Simulation summary

Within r2SCAN+rVV10, Ca3PN in Pnma is found to have a calculated direct band gap of 1.51 eV.
Zn2Ga2S5 in C2 was studied in DFT-HSE06, where its calculated direct band gap equals 3.38 eV.